Calculated properties

Calculations on MoO2Cl2 adsorbed on a full inhibitor layer of trimethoxy(phenyl)silane (bound by SiPh(OMe)3 + H* → SiC8H11O2* + CH4O; 2.1 per nm²) on a-SiO2 (4.1 OH/nm²) (1.45 nm² cell, gas at 10 Pa) with transition-state theory on optB88-vdW//r²SCAN+rVV10 (remark: not checked against measurements; one patch of a glass that a learned potential made; the slab has a lower form; with estimated vibrations) yield a log10 of the equilibrium fractional coverage by the intact molecule, ignoring reactions (400 °C) of -8.9.